{"compound": "Ba2NbO4", "space_group": "I4/mmm", "method": "r²SCAN+rVV10", "net moment [μB/atom]": 0.0}